DFT results

Calculations on the gas-phase dissociative ionization e⁻ + InCl2(NH2) → InCl(NH2) + Cl⁺ + 2 e⁻ with PBE0-D3(BJ)//ωB97X-D3(BJ) (remark: not checked against measurements) yield a thermochemical threshold energy at 0 K of 16.75 eV.

With r2SCAN-D4//ωB97X-D3(BJ), we obtain for dissociative electron attachment to gas-phase SiHClI yielding SiHCl⁻ + I (remark: not checked against measurements) a thermochemical threshold energy at 0 K of 0.88 eV.

With B2GP-PLYP-D3(BJ)//ωB97X-D3(BJ), we obtain for dissociative electron attachment to gas-phase RuCl2(NH2) forming NH2⁻ and RuCl2 (remark: not checked against measurements) a thermochemical threshold energy at 0 K of 1.67 eV.

Calculations on the dissociation of an isolated FeOBr2 molecule into FeOBr and Br⁻ upon capture of a free electron with CCSD(T)//ωB97X-D3(BJ) (remark: not checked against measurements; some of this molecule's thresholds have a large triples correction) yield a thermochemical threshold energy at 0 K of -1.53 eV.

With ωB97M-V//ωB97X-D3(BJ), we obtain for the gas-phase dissociative electron attachment e⁻ + PMe2(NCO) → PMe2 + NCO⁻ (remark: not checked against measurements) a thermochemical threshold energy at 0 K of 0.43 eV.

With CCSD(T)//ωB97X-D3(BJ), we obtain for the gas-phase dissociative ionization e⁻ + SiCl(OEt) → SiCl + OEt⁺ (rearranged) + 2 e⁻ (remark: not checked against measurements) a thermochemical threshold energy at 0 K of 11.16 eV.

Calculations on the ion-pair process e⁻ + Ir(CO)2(NO) → [Ir(CO)2]⁻ + [NO]⁺ + e⁻ (gas phase) with PBE0-D3(BJ)//ωB97X-D3(BJ) (remark: not checked against measurements) yield a thermochemical threshold energy at 0 K of 9.71 eV.

Calculations on the gas-phase ion-pair formation e⁻ + EtC≡CEt → CH3CH2CC⁻ + C2H5⁺ + e⁻ (parent molecule: 3-hexyne) with PBE0-D3(BJ)//ωB97X-D3(BJ) (remark: not checked against measurements) yield a thermochemical threshold energy at 0 K of 10.74 eV.

With CCSD(T)//ωB97X-D3(BJ), we obtain for the gas-phase dissociative electron attachment e⁻ + GeBr2I → GeBr2⁻ + I (remark: not checked against measurements) a thermochemical threshold energy at 0 K of -0.83 eV.

Calculations on the gas-phase dissociative ionization e⁻ + GaMe(nPr) → Ga(nPr) + CH3⁺ + 2 e⁻ with r2SCAN-D4//ωB97X-D3(BJ) (remark: not checked against measurements) yield a thermochemical threshold energy at 0 K of 11.64 eV.

With r2SCAN-D4//ωB97X-D3(BJ), we obtain for the gas-phase dissociative electron attachment e⁻ + MoCl2(PMe3)2 → MoCl2(PMe3)⁻ + PMe3 (remark: not checked against measurements; a ground state's spin is unsure) a thermochemical threshold energy at 0 K of 0.56 eV.

With CCSD(T)//ωB97X-D3(BJ), we obtain for electron-impact cracking of AlH2(PH3) gas to AlH2⁺ + PH3 + 2e⁻ (remark: not checked against measurements) a thermochemical threshold energy at 0 K of 7.66 eV.

With B2GP-PLYP-D3(BJ)//ωB97X-D3(BJ), we obtain for the gas-phase ion-pair formation e⁻ + SiEtF3 → SiF3⁻ + C2H5⁺ + e⁻ (remark: not checked against measurements) a thermochemical threshold energy at 0 K of 9.87 eV.

Calculations on the gas-phase dissociative ionization e⁻ + HfCl2(OiPr) → HfCl2⁺ + OiPr + 2 e⁻ with B2GP-PLYP-D3(BJ)//ωB97X-D3(BJ) (remark: not checked against measurements) yield a thermochemical threshold energy at 0 K of 12.95 eV.

Calculations on electron-impact cracking of Co(CO)2(NO) gas to Co(CO)2⁺ + NO + 2e⁻ with B2GP-PLYP-D3(BJ)//ωB97X-D3(BJ) (remark: not checked against measurements) yield a thermochemical threshold energy at 0 K of 8.27 eV.

Calculations on the gas-phase dissociative electron attachment e⁻ + AsHMe2 → AsHMe⁻ + CH3 with ωB97M-V//ωB97X-D3(BJ) (remark: not checked against measurements) yield a thermochemical threshold energy at 0 K of 1.82 eV.